Simulation summary

DD-r²SCAN run on alpha-aluminum oxide in R3̄c, Hf_Al–Zr_Al complex, most stable geometry for each charge state (remark: the supercell may bias an open shell's anisotropy; not checked against measurements) finished: sensitivity of the defect formation energy to biaxial tensile strain in the (001) plane, charge state +1, electron chemical potential at the VBM = -618 meV/%, formation energy change per unit tensile strain under [100] uniaxial stress, q = +1, E_F at the valence band maximum = -218 meV/%
r2SCAN run on beta-gallium(III) oxide in C2/m, Fe_Ga–Zr_Ga complex, most stable geometry for each charge state (remark: the supercell may bias an open shell's anisotropy; not checked against measurements) finished: sensitivity of the defect formation energy to biaxial tensile strain in the (001) plane, charge state +1, electron chemical potential at the VBM = -160 meV/%, formation energy change per unit tensile strain under [100] uniaxial stress, q = +1, E_F at the valence band maximum = -29 meV/%
HSE06 run on monoclinic HfO2 in P21/c, Sc on Hf's site next to a vacancy of O, in its lowest form at each charge (remark: the supercell may bias an open shell's anisotropy; not checked against measurements) finished: dE_f/dε for biaxial strain in the (001) plane, tension positive, q = 0 = 23 meV/%, dE_f/dε (uniaxial stress ∥ [100], tensile ε > 0, q = 0) = -2 meV/%
DD-r²SCAN run on monoclinic zirconium dioxide, Ca_Zr–N_O complex, most stable geometry for each charge state (remark: the supercell may bias an open shell's anisotropy; not checked against measurements) finished: sensitivity of the defect formation energy to biaxial tensile strain in the (001) plane, charge state +2, electron chemical potential at the VBM = -99 meV/%, formation energy change per unit tensile strain under [100] uniaxial stress, q = +2, E_F at the valence band maximum = -124 meV/%